Simulation summary

Q: What does r2SCAN meta-GGA give for Sr₂LaYAg₂Se₆ (space group #8) (remark: without LO-TO splitting)?
A: The highest-frequency Γ mode without LO–TO splitting is 193 cm⁻¹.

Q: What does r2SCAN meta-GGA give for Ti₂NiPd₂ (space group #8) (remark: doubtful: it relaxed to a cell whose proportions differ from the given one's by over 8%)?
A: The bulk modulus is 171 GPa.

Q: What does G0W0+BSE give for BaSiN₂ (space group #122) (+0.8% biaxial strain in the (110) plane)?
A: The refractive index at 589 nm including excitonic effects is 2.532.

Task: estimate the HSE06+D3 result for BiTeF (space group P3m1) (+1.6% uniaxial strain along [11-20], other dimensions held).
Answer: energy difference ΔE with respect to the unstrained lattice 1.287 meV/atom and uniaxial stress (tension positive) 1.339 GPa

Task: estimate the PET-OMat-S (machine-learned potential) result for ZnScInSSe₃ (space group #1).
Answer: Voigt–Reuss–Hill shear modulus 11.68 GPa, E_Hill 30.52 GPa, max. Γ phonon freq. (computed cell) 326.4 cm⁻¹, mixing enthalpy with respect to P1 ZnIn₂SSe₃ and P1 ZnSc₂SSe₃ 9.318 meV/atom, νH 0.306 and vL (polycrystal) 3.149 km s⁻¹

Task: estimate the r2SCAN meta-GGA result for Cd₃Mg₂S₄Te (space group #160).
Answer: average electron effective mass 0.19 m_e

Task: estimate the DFT-LDA result for HfRu2B2 (space group I4/mmm) (at 4 GPa).
Answer: atomic volume 11 Å³/atom

Task: estimate the HSE06+D3(BJ) result for 2H-VS2 (space group P63/mmc).
Answer: lowest zone-center optical phonon frequency (negative if imaginary) 41.88 cm⁻¹

Q: What does r2SCAN meta-GGA give for LiCu₂VSe₂S₂ (space group #3)?
A: The atomic volume is 23 Å³/atom.

Task: estimate the HSE06 hybrid DFT result for CuCd (space group Pnma) (remark: doubtful).
Answer: density of electronic states g(E) within roughly 0.2 eV on either side of the Fermi level 0.229 states/eV per atom

Q: What does HSE06 hybrid DFT give for SrCaO2 (space group P4/mmm) (remark: doubtful: it includes the strain energy of another functional's geometry)?
A: The mixing enthalpy with respect to Fm3̄m SrO and Fm3̄m CaO is 50.39 meV/atom.

Task: estimate the vdW-DF2 result for AuGa₄AlSb₆ (space group #156).
Answer: formation energy from the elements -0.2 eV per atom